A neutral missing platinum atom (Va_Pt) (site 3 of 4) in Ag1 Pt9 V2 (P4/mmm) (24-atom supercell) was studied in r2SCAN, where its D(E) averaged from about 0.4 eV below to about 0.4 eV above EF equals 0.864 states/eV per atom, its degree of spin polarisation around EF equals 27.91 % and its highest spin moment of any atom equals 1.508 μB.

A neutral missing platinum atom (VPt) in Au1 Pt2 Sc3 (P4/mmm) (24-atom supercell) was studied in HSE06 (remark: doubtful: the average over energy may be far from the value at the Fermi level itself, and can even change the other way), where its D(E) averaged from about 0.4 eV below to about 0.4 eV above EF equals 0.510 states/eV per atom.

Within r2SCAN-L, P2 Si1 Zr1 (Pm) is found to have a D(E) averaged from about 0.4 eV below to about 0.4 eV above EF of 0.088 states/eV per atom.

Yttrium on a lattice site (YCr) (12-fold site) in Cr (chromium metal) (Pm-3n) (1 of 32 replaced) was studied in AM05, where its D(E) averaged from about 0.4 eV below to about 0.4 eV above EF equals 1.000 states/eV per atom.

Within LDA, B2 Co1 Fe1 La1 (I-4m2) (remark: doubtful: the average over energy may be far from the value at the Fermi level itself, and can even change the other way) is found to have a D(E) averaged from about 0.4 eV below to about 0.4 eV above EF of 0.595 states/eV per atom.

Within HSE06+D3(BJ), chlorine at the sulfur position (ClS) (site 6 of 7) in Mo3 S7 Se1 Ti1 (Pm) (1 of 28 replaced) is found to have a D(E) averaged from about 0.4 eV below to about 0.4 eV above EF of 0.162 states/eV per atom.

Ge2 Ti3 Zr1 (Fmm2) was studied in SCAN, where its D(E) averaged from about 0.4 eV below to about 0.4 eV above EF equals 0.952 states/eV per atom.

Within optB88-vdW, Ga substituting for Zn (site 1 of 2) in La4Zn3Si5 (P-6m2) (1 in 9) is found to have a D(E) averaged from about 0.4 eV below to about 0.4 eV above EF of 0.419 states/eV per atom.